B2GP-PLYP-D3(BJ)//ωB97X-D3(BJ) gives the gas-phase ion-pair formation e⁻ + PtMe3 → PtMe2⁺ + CH3⁻ + e⁻ (remark: not checked against measurements) a thermodynamic threshold (T = 0 K) of 9.67 eV. r2SCAN-D4//ωB97X-D3(BJ) predicts that the gas-phase dissociative electron attachment e⁻ + Mo(PhEt)(CO)2 → Mo(CO)2⁻ + PhEt (PhEt: ethylbenzene) (remark: not checked against measurements) has a thermodynamic threshold (T = 0 K) of 1.55 eV. B2GP-PLYP-D3(BJ)//ωB97X-D3(BJ) gives the gas-phase dissociative ionization e⁻ + GeMe3(OPh) → GeMe3 + OPh⁺ + 2 e⁻ (remark: not checked against measurements) a thermodynamic threshold (T = 0 K) of 12.00 eV. B2GP-PLYP-D3(BJ)//ωB97X-D3(BJ) gives the gas-phase dissociative electron attachment e⁻ + Si(NMe2)2(OiPr) → Si(NMe2)2 + OiPr⁻ (remark: not checked against measurements) a thermodynamic threshold (T = 0 K) of 1.27 eV. ωB97M-V//ωB97X-D3(BJ) gives the gas-phase dissociative ionization e⁻ + AlMe(SH) → AlMe + SH⁺ + 2 e⁻ (remark: not checked against measurements) a thermodynamic threshold (T = 0 K) of 12.82 eV. r2SCAN-D4//ωB97X-D3(BJ) gives the Cl-loss channel forming AsO$_2$⁻ in DEA to gaseous AsO$_2$Cl (remark: not checked against measurements) a thermodynamic threshold (T = 0 K) of -0.71 eV. B2GP-PLYP-D3(BJ)//ωB97X-D3(BJ) predicts that dissociative electron attachment to gas-phase ZrI$_3$ yielding I⁻ and ZrI$_2$ (remark: not checked against measurements) has a thermodynamic threshold (T = 0 K) of 0.96 eV. B2GP-PLYP-D3(BJ)//ωB97X-D3(BJ) gives the gas-phase dissociative ionization e⁻ + AlH2(NHtBu) → AlH2⁺ + NHtBu + 2 e⁻ (remark: not checked against measurements) a thermodynamic threshold (T = 0 K) of 11.43 eV. ωB97M-V//ωB97X-D3(BJ) gives the gas-phase dissociative ionization e⁻ + GaMeCl2 → GaMeCl⁺ + Cl + 2 e⁻ (remark: not checked against measurements) a thermodynamic threshold (T = 0 K) of 11.33 eV. B2GP-PLYP-D3(BJ)//ωB97X-D3(BJ) predicts that the SH⁺ + Zr + 2e⁻ fragmentation channel of gas-phase Zr(SH) under electron ionization (remark: not checked against measurements; a ground state's spin is unsure; an atom's spin-orbit lowering may be too small; the neutral has a lower form) has a thermodynamic threshold (T = 0 K) of 13.75 eV. r2SCAN-D4//ωB97X-D3(BJ) gives the gas-phase ion-pair formation e⁻ + SnMeI2 → SnMeI⁺ + I⁻ + e⁻ (remark: not checked against measurements) a thermodynamic threshold (T = 0 K) of 6.70 eV. PBE0-D3(BJ)//ωB97X-D3(BJ) gives the gas-phase dissociative ionization e⁻ + Nb(SH)3 → Nb(SH)2⁺ + SH + 2 e⁻ (remark: not checked against measurements; the neutral has a lower form) a thermodynamic threshold (T = 0 K) of 10.83 eV. B2GP-PLYP-D3(BJ)//ωB97X-D3(BJ) predicts that the gas-phase reaction e + SiF(OH)$_3$ → OH⁺ + SiF(OH)$_2$ + 2e (remark: not checked against measurements) has a thermodynamic threshold (T = 0 K) of 18.76 eV. PBE0-D3(BJ)//ωB97X-D3(BJ) predicts that the gas-phase ion-pair formation e⁻ + Al(CH2Ph)Cl2 → AlCl2⁻ + CH2Ph⁺ + e⁻ (remark: not checked against measurements) has a thermodynamic threshold (T = 0 K) of 7.91 eV. ωB97M-V//ωB97X-D3(BJ) predicts that the gas-phase dissociative electron attachment e⁻ + MgCl(NMe2) → MgCl⁻ + NMe2 (remark: not checked against measurements) has a thermodynamic threshold (T = 0 K) of 1.25 eV. r2SCAN-D4//ωB97X-D3(BJ) predicts that the gas-phase dissociative ionization e⁻ + SiH3(iPr) → SiH2(iPr) + H⁺ + 2 e⁻ (remark: not checked against measurements) has a thermodynamic threshold (T = 0 K) of 17.34 eV. PBE0-D3(BJ)//ωB97X-D3(BJ) gives the EI fragmentation of gaseous Al(NCO) to Al⁺ (Al(NCO) + e⁻ → Al⁺ + NCO + 2e⁻) (remark: not checked against measurements) a thermodynamic threshold (T = 0 K) of 11.27 eV. r2SCAN-D4//ωB97X-D3(BJ) gives the appearance of F⁺ from gaseous HfOF under electron impact (co-products: HfO + 2 e⁻) (remark: not checked against measurements) a thermodynamic threshold (T = 0 K) of 23.85 eV. B2GP-PLYP-D3(BJ)//ωB97X-D3(BJ) predicts that the gas-phase DI channel e⁻ + WCl$_4$Br → 2e⁻ + WCl$_4$⁺ + Br (remark: not checked against measurements) has a thermodynamic threshold (T = 0 K) of 10.31 eV. r2SCAN-D4//ωB97X-D3(BJ) predicts that the appearance of O⁺ from gaseous SiOF(OH) under electron impact (co-products: SiF(OH) + 2 e⁻) (remark: not checked against measurements) has a thermodynamic threshold (T = 0 K) of 19.34 eV. CCSD(T)//ωB97X-D3(BJ) predicts that the gas-phase DI channel e⁻ + TaO$_2$Cl → 2e⁻ + TaOCl⁺ + O (remark: not checked against measurements) has a thermodynamic threshold (T = 0 K) of 14.89 eV. PBE0-D3(BJ)//ωB97X-D3(BJ) predicts that the gas-phase dissociative ionization e⁻ + BF3(OH2) → BF2(OH2) + F⁺ + 2 e⁻ (remark: not checked against measurements) has a thermodynamic threshold (T = 0 K) of 24.59 eV. ωB97M-V//ωB97X-D3(BJ) predicts that the gas-phase dissociative ionization e⁻ + NiCl2(OMe2) → NiCl(OMe2) + Cl⁺ + 2 e⁻ (remark: not checked against measurements; the double hybrid and the other functionals disagree) has a thermodynamic threshold (T = 0 K) of 16.34 eV. r2SCAN-D4//ωB97X-D3(BJ) gives the O-loss channel forming TaH$_2$⁻ in DEA to gaseous Ta(O)H$_2$ (remark: not checked against measurements; a ground state's spin is unsure) a thermodynamic threshold (T = 0 K) of 7.82 eV. B2GP-PLYP-D3(BJ)//ωB97X-D3(BJ) gives dissociative electron attachment to gas-phase SiHFCl yielding H⁻ and SiFCl (remark: not checked against measurements) a thermodynamic threshold (T = 0 K) of 1.37 eV. ωB97M-V//ωB97X-D3(BJ) predicts that the gas-phase dissociative ionization e⁻ + Rh(hfac)(CO)2 → Rh(hfac)(CO)⁺ + CO + 2 e⁻ (hfac: hexafluoroacetylacetonato) (remark: not checked against measurements) has a thermodynamic threshold (T = 0 K) of 10.40 eV. PBE0-D3(BJ)//ωB97X-D3(BJ) gives Zn(OSiH$_3$)(g) + e⁻ → Zn(g) + SiH$_3$O⁻(g) (remark: not checked against measurements) a thermodynamic threshold (T = 0 K) of -1.06 eV. CCSD(T)//ωB97X-D3(BJ) predicts that the F-loss channel forming InO⁻ in DEA to gaseous InOF (remark: not checked against measurements) has a thermodynamic threshold (T = 0 K) of 1.70 eV. ωB97M-V//ωB97X-D3(BJ) gives the gas-phase dissociative electron attachment e⁻ + SiMe(NH2) → SiMe + NH2⁻ (remark: not checked against measurements) a thermodynamic threshold (T = 0 K) of 3.91 eV. CCSD(T)//ωB97X-D3(BJ) predicts that the gas-phase dissociative electron attachment e⁻ + GeH(NMe2) → GeH⁻ + NMe2 (remark: not checked against measurements) has a thermodynamic threshold (T = 0 K) of 2.25 eV. PBE0-D3(BJ)//ωB97X-D3(BJ) predicts that gas-phase Br⁺ formation via e⁻ + RuBr → Ru + Br⁺ + 2e⁻ (remark: not checked against measurements; an atom's spin-orbit lowering may be too small) has a thermodynamic threshold (T = 0 K) of 14.99 eV. PBE0-D3(BJ)//ωB97X-D3(BJ) predicts that the gas-phase dissociative electron attachment e⁻ + CrCl4 → CrCl3⁻ + Cl (remark: not checked against measurements) has a thermodynamic threshold (T = 0 K) of -1.19 eV.